Computed values

When Cr₄NbTa (I4̄m2) is calculated with HSE06, the atomic volume is 13 Å^3/atom. When InLu₂O₆Sn₃ (C2/m) (under biaxial strain of -3% in the (010) plane) is calculated with r2SCAN+SOC, the atomic volume is 16 Å^3/atom.